{"formula": "gas-phase dissociation ZnCl(OPh) → Zn(OPh) + Cl", "xc": "PBE0-D3(BJ)//ωB97X-D3(BJ)", "remark": "not checked against measurements", "BDE at 0 K [eV]": 4.37}
{"formula": "gas-phase bond fission of AlOBr yielding AlO + Br", "xc": "B2GP-PLYP-D3(BJ)//ωB97X-D3(BJ)", "remark": "not checked against measurements", "BDE at 0 K [eV]": 3.87}
{"formula": "gas-phase bond fission of WBr2 yielding WBr + Br", "xc": "CCSD(T)//ωB97X-D3(BJ)", "remark": "not checked against measurements", "BDE at 0 K [eV]": 3.86}
{"formula": "Te(CF3) + CF3 dissociation channel of the isolated Te(CF3)2 molecule", "xc": "B2GP-PLYP-D3(BJ)//ωB97X-D3(BJ)", "remark": "not checked against measurements", "BDE at 0 K [eV]": 2.07}
{"formula": "gas-phase bond fission of CH2FCF3 yielding CF3CH2 + F", "case": "parent molecule: 1,1,1,2-tetrafluoroethane", "xc": "B2GP-PLYP-D3(BJ)//ωB97X-D3(BJ)", "remark": "not checked against measurements", "BDE at 0 K [eV]": 4.61}
{"formula": "gas-phase bond fission of BH(OH)2 yielding B(OH)2 + H", "xc": "r2SCAN-D4//ωB97X-D3(BJ)", "remark": "not checked against measurements", "BDE at 0 K [eV]": 4.29}
{"formula": "gas-phase dissociation RuCpEt(CO)2 → RuCp(CO)2 + C2H5", "xc": "PBE0-D3(BJ)//ωB97X-D3(BJ)", "remark": "not checked against measurements", "BDE at 0 K [eV]": 2.13}
{"formula": "gas-phase dissociation BBr3(OMe2) → BBr2(OMe2) + Br", "xc": "r2SCAN-D4//ωB97X-D3(BJ)", "remark": "not checked against measurements", "BDE at 0 K [eV]": 3.90}
{"formula": "gas-phase bond fission of ZnI2 yielding ZnI + I", "xc": "r2SCAN-D4//ωB97X-D3(BJ)", "remark": "not checked against measurements", "BDE at 0 K [eV]": 3.17}
{"formula": "gas-phase dissociation GeMe3(CF3) → GeMe2(CF3) + CH3", "xc": "ωB97M-V//ωB97X-D3(BJ)", "remark": "not checked against measurements", "BDE at 0 K [eV]": 3.49}
{"formula": "gas-phase bond fission of TaF3Cl2 yielding TaF2Cl2 + F", "xc": "PBE0-D3(BJ)//ωB97X-D3(BJ)", "remark": "not checked against measurements", "BDE at 0 K [eV]": 5.59}
{"formula": "gas-phase dissociation PHEt → PH + C2H5", "xc": "CCSD(T)//ωB97X-D3(BJ)", "remark": "not checked against measurements", "BDE at 0 K [eV]": 2.71}
{"formula": "the gas-phase dissociation PtCl(CO) → PtCl + CO", "xc": "B2GP-PLYP-D3(BJ)//ωB97X-D3(BJ)", "remark": "not checked against measurements", "BDE at 0 K [eV]": 2.77}
{"formula": "the gas-phase dissociation BuPO3H2 → CH3CH2CH2CH2P(O)OH + OH", "case": "parent molecule: butylphosphonic acid", "xc": "CCSD(T)//ωB97X-D3(BJ)", "remark": "not checked against measurements", "BDE at 0 K [eV]": 5.15}
{"formula": "the gas-phase dissociation InBr3(PMe3) → InBr3 + PMe3", "xc": "ωB97M-V//ωB97X-D3(BJ)", "remark": "not checked against measurements", "BDE at 0 K [eV]": 1.43}
{"formula": "the gas-phase dissociation Ta(NtBu)H2 → Ta(NtBu)H + H", "xc": "ωB97M-V//ωB97X-D3(BJ)", "remark": "not checked against measurements; a ground state's spin is unsure; spin-contaminated; lacks the spin-orbit correction", "BDE at 0 K [eV]": 3.37}
{"formula": "gas-phase dissociation SiHMe2Cl → SiMe2Cl + H", "xc": "CCSD(T)//ωB97X-D3(BJ)", "remark": "not checked against measurements", "BDE at 0 K [eV]": 3.99}
{"formula": "the gas-phase dissociation CaCl2 → CaCl + Cl", "xc": "r2SCAN-D4//ωB97X-D3(BJ)", "remark": "not checked against measurements", "BDE at 0 K [eV]": 4.98}
{"formula": "gas-phase bond fission of ScOCl yielding ScO + Cl", "xc": "B2GP-PLYP-D3(BJ)//ωB97X-D3(BJ)", "remark": "not checked against measurements", "BDE at 0 K [eV]": 4.71}
{"formula": "gas-phase dissociation SiMe3(nPr) → SiMe3 + nPr", "xc": "PBE0-D3(BJ)//ωB97X-D3(BJ)", "remark": "not checked against measurements", "BDE at 0 K [eV]": 3.61}
{"formula": "gas-phase dissociation Mo(iPr)Cl5 → Mo(iPr)Cl4 + Cl", "xc": "B2GP-PLYP-D3(BJ)//ωB97X-D3(BJ)", "remark": "not checked against measurements", "BDE at 0 K [eV]": 1.69}
{"formula": "gas-phase dissociation AlMe(NHtBu) → AlMe + NHtBu", "xc": "CCSD(T)//ωB97X-D3(BJ)", "remark": "not checked against measurements", "BDE at 0 K [eV]": 2.70}
{"formula": "the gas-phase dissociation NbFCl2 → NbFCl + Cl", "xc": "PBE0-D3(BJ)//ωB97X-D3(BJ)", "remark": "not checked against measurements", "BDE at 0 K [eV]": 4.39}
{"formula": "Ir(CO) + C2H4 dissociation channel of the isolated Ir(C2H4)(CO) molecule", "xc": "PBE0-D3(BJ)//ωB97X-D3(BJ)", "remark": "not checked against measurements", "BDE at 0 K [eV]": 1.76}